DFT results

Formula & Space group & System & Method & Remark & Result \\
\hline
OH-terminated α-cristobalite SiO$_{2}$(101) with 4.9 single Si-OH groups per nm² & - & band of the O-H stretch of weakly hydrogen-bonded OH bonded to Si (the 3rd highest in wavenumber of 3 such; one mode per cell) at the reacting site after the step O-H* + HfI4 → O-HfI3* + HI, 1.6 nm² supercell & rev-vdW-DF2 & such values missed their lab check in r2SCAN+rVV10; the product may have lower forms & harmonic wavenumber 3459 cm-1 \\
zinc-blende ZnSe & F$\bar{4}$3m & H$_\text{i}$, charge -1, C2v symmetry, local vibrational mode: the highest of 3, an asymmetric Zn-H-Zn stretch & r2SCAN meta-GGA & the structure may be metastable in r2SCAN & harmonic wavenumber 1338 cm-1; harmonic wavenumber (64-site cell, one k-point) 1356 cm-1; harmonic wavenumber (D in place of the defect's H) 949 cm-1 \\
bare (10$\bar{1}$0) surface of GaN & - & band of the Ga-N stretch of N bonded to three Ga and Hf (one mode per cell) at the reacting site after the step Hf(NMe2)4 → Hf(NMe2)3* + NMe2*, 1.0 nm² supercell & rev-vdW-DF2 & the product may have lower forms & harmonic wavenumber 518 cm-1 \\
2H-tungsten diselenide & - & O$_\text{Se}$-V$_\text{W}$, 2H polytype, at the measured lattice, charge -3, Cs symmetry, local vibrational mode: the 2nd highest of 4, an asymmetric W-O-W stretch & RPBE & - & harmonic wavenumber 455 cm-1 \\
B3 aluminum arsenide & - & Be$_\text{Al}$-V$_\text{As}$, charge -1, Cs symmetry, local vibrational mode: the highest of 3 & r2SCAN meta-GGA & - & harmonic wavenumber 549 cm-1; harmonic wavenumber (64-site cell, one k-point) 546 cm-1 \\
clean Cu(111) & - & band of the C-C stretch of CH bonded to two C and Cu (mixed with the C-C stretch of CH bonded to two C; the lower in wavenumber of 2 such; one mode per cell) at the reacting site after the step RuCp2 → Ru(C5H5)* + C5H5*, 0.9 nm² supercell & DFT (PBEsol) & such values missed their lab check in r2SCAN+rVV10; the product may have lower forms & harmonic wavenumber 1067 cm-1 \\
amorphous Si$_{3}$N$_{4}$ surface terminated with 4.3 NH$_{2}$ and 4.3 NH groups per nm² & - & band of the symmetric N-H stretch of weakly hydrogen-bonded NH2 bonded to Si (one mode per cell) at the reacting site after the step N-H* + SiMe3(NMe2) → N-SiMe3* + HNMe2, 1.2 nm² supercell & rev-vdW-DF2 & such values missed their lab check in r2SCAN+rVV10; one small patch, and a learned potential made the glass; the product may have lower forms & harmonic wavenumber 3312 cm-1 \\
4H-silicon carbide & - & Si$_\text{C}$-Si$_\text{C}$, 4H polytype, charge 0, Cs symmetry, local vibrational mode: the 2nd highest of 5, mainly a stretch of Si-Si, in a phonon gap & PBEsol at r2SCAN's lattice & its lab check passed, but had no case like this & harmonic wavenumber 659 cm-1 \\
clean Mo(110) & - & band of the antisymmetric stretch of H bonded to Mo and Si (mixed with the symmetric stretch of H bonded to Mo and Si; one mode per cell) at the reacting site after the step SiH2Cl* → SiH2* + Cl* (earlier: SiH2Cl2 dissociates at its bond to Cl), 1.1 nm² supercell & rev-vdW-DF2 & such values missed their lab check in r2SCAN+rVV10; the product may have lower forms & harmonic wavenumber 1050 cm-1 \\
zinc-blende cadmium telluride & - & Cl$_\text{Te}$-H$_\text{i}$, charge 0, Cs symmetry, local vibrational mode: the highest of 4, an asymmetric Cd-H-Cd stretch & HSE06 at r2SCAN's lattice & rough, as the stretch pulls hard on its neighbours & harmonic wavenumber (64-site cell, one k-point) 1403 cm-1 \\
hafnium oxide & Pca2$_{1}$ & Zr$_\text{Hf}$-H$_\text{i}$, charge +1, C1 symmetry, local vibrational mode: the 2nd highest of 3, a bend or wag of H across its bond to O & PBEsol at r2SCAN's lattice & - & harmonic wavenumber 933 cm-1 \\
rhombohedral lanthanum aluminate & R$\bar{3}$c & N$_\text{O}$-Sr$_\text{La}$, charge +2, C1 symmetry, local vibrational mode: the 3rd highest of 3 found about its light atoms & r2SCAN meta-GGA & its lab check passed, but had no case like this; may lie within the host's longitudinal optical band & harmonic wavenumber 783 cm-1 \\
clean Ru(0001) & - & band of the Ru-F stretch of F bonded to Mo and Ru (mixed with the antisymmetric Mo-F stretch of F bonded to Mo and Ru; 3 modes per cell) at the reacting site after the step MoF6 → MoF5* + F*, 1.0 nm² supercell & rev-vdW-DF2 & such values missed their lab check in r2SCAN+rVV10; the product may have lower forms & harmonic wavenumber (intensity-weighted mean) 333 cm-1 \\
zinc-blende gallium arsenide & F$\bar{4}$3m & Be$_\text{Ga}$-Si$_\text{Ga}$, charge 0, Cs symmetry, local vibrational mode: the highest of 6 & HSE06 at r2SCAN's lattice & - & harmonic wavenumber (64-site cell, one k-point) 490 cm-1 \\
amorphous InGaZnO$_{4}$ surface with 6.9 OH groups per nm² & - & band of the Si-O stretch of O bonded to Ga and Si (mixed with the Ga-O stretch of O bonded to Ga and Si; one mode per cell) at the reacting site before the step O-H* + O-SiH2(NHtBu)* → (O)2SiH2* + tBuNH2 (earlier: SiH2(NHtBu)2 binds at O-H and loses NHtBu as tBuNH2), 1.2 nm² supercell & r2SCAN+rVV10 & such values missed their lab check in r2SCAN+rVV10; one small patch, and a learned potential made the glass & harmonic wavenumber 984 cm-1; harmonic wavenumber with D in place of H 981 cm-1 \\
hexagonal-phase La$_{2}$O$_{3}$(0001), bare & - & band of the torsion of CH3 bonded to N (mixed with the skeletal bend at N bonded to two C and two La; one mode per cell) at the reacting site after the step SiMe3(NMe2) → SiMe3* + NMe2*, 1.2 nm² supercell & r2SCAN+rVV10 & such values missed their lab check in r2SCAN+rVV10; the product may have lower forms; less sure, as it couples to atoms that were held & harmonic wavenumber 303 cm-1; harmonic wavenumber with D in place of H 263 cm-1 \\
gallium antimonide-I & - & V$_\text{Sb}$-H$_\text{i}$, charge 0, Cs symmetry, local vibrational mode: the 2nd highest of 3, a bend or wag of H across its bond to Ga & PBEsol at r2SCAN's lattice & - & harmonic wavenumber (64-site cell, one k-point) 464 cm-1 \\
bare MgO(100) & - & band of the symmetric N-C stretch of CH3 bonded to N (one mode per cell) at the reacting site after the step SiMe3(NMe2) → SiMe3* + NMe2*, 1.4 nm² cell & r2SCAN+rVV10 & such values missed their lab check in r2SCAN+rVV10; the product may have lower forms & harmonic wavenumber 955 cm-1; harmonic wavenumber with D in place of H 829 cm-1 \\
hydroxylated α-Al2O3(0001), with 15.3 bridging OH per nm² & - & band of the Ti-O stretch of O bonded to two Al and Ti (mixed with the Al-O stretch of O bonded to two Al and Ti; one mode per cell) at the reacting site after the step O-SiMe3* + TiCl4 → O-TiCl3* + SiMe3Cl (earlier: SiMe3(NMe2) binds at O-H and loses NMe2 as HNMe2), 1.4 nm² cell & r2SCAN+rVV10 & such values missed their lab check in r2SCAN+rVV10; the product may have lower forms & harmonic wavenumber 774 cm-1; harmonic wavenumber with D in place of H 784 cm-1 \\
cubic scandium oxide & - & N$_\text{O}$-V$_\text{O}$, charge -1, C1 symmetry, local vibrational mode: the only one & HSE06 at r2SCAN's lattice & its lab check passed, but had no case like this; may lie within the host's longitudinal optical band & harmonic wavenumber 725 cm-1 \\
hydroxyl-terminated bixbyite In$_{2}$O$_{3}$(111) with 3.4 bridging OH groups per square nanometer & - & band of the O-H stretch of weakly hydrogen-bonded OH bonded to three In (one mode per cell) at the reacting site after the step O-H* + HfCl4 → O-HfCl3* + HCl, 1.8 nm² supercell & DFT (PBEsol) & such values missed their lab check in r2SCAN+rVV10; the product may have lower forms & harmonic wavenumber 3436 cm-1 \\
otherwise hydrogen-covered silicon (111) face & - & band of the antisymmetric Si-H stretch of SiH3 bonded to Si (4 modes per cell) at the reacting site after the step Si2H6(g) → SiH3* + SiH3* (at two neighbouring top atoms (bare Si and bare Si)), 1.2 nm² supercell & r2SCAN+rVV10 & the product may have lower forms & harmonic wavenumber (intensity-weighted mean) 2212 cm-1; anharmonic wavenumber (Morse estimate) 2135 cm-1; harmonic wavenumber with D in place of H 1598 cm-1 \\
hydroxylated anatase TiO2(001), with 4.7 terminal OH per nm² & - & band of the O-H stretch of hydrogen-bonded OH bonded to Ti (the higher in wavenumber of 2 such; one mode per cell), 1.3 nm² cell & r2SCAN+rVV10 & such values missed their lab check in r2SCAN+rVV10; the real surface's full reconstruction is left out & harmonic wavenumber 3074 cm-1; harmonic wavenumber with D in place of H 2244 cm-1 \\
clean Al(111) & - & gain peak (mostly the rock of CH3 bonded to N; the 3rd highest in wavenumber of 3 such) in the infrared difference spectrum (after less before, reacting groups only, field normal to the surface, 20 cm-1 line width) of the step Hf(NMe2)4 → Hf(NMe2)3* + NMe2*, 1.1 nm² supercell & r2SCAN+rVV10 & such values missed their lab check in r2SCAN+rVV10; the product may have lower forms & harmonic wavenumber 1068 cm-1 \\